Within LAK on r2SCAN geometries, a Ga atom (bonded to 5 O; 3.88 Å from the defect) at interstitial H (charge -1; as H on metal; nearest metals Ga at 1.6 Å, Zn at 1.8 Å, Ga at 2.9 Å, In at 3.0 Å and Ga at 3.2 Å) in InGaZnO4 (amorphous) (remark: such values missed their lab check; a learned potential made the glass; usually not the lowest form at this charge; the sign means little, as η is near 1) is found to have a nuclear quadrupole coupling constant C_Q of ⁷¹Ga of 10.2 MHz.